Computed values

## cubic InP (No. 216)
r2SCAN results
In–P distance to the 4 nearest P neighbors: 2.58 angstrom
In–P bond-stretching force constant (4 nearest P neighbours): 5.6 eV/Å²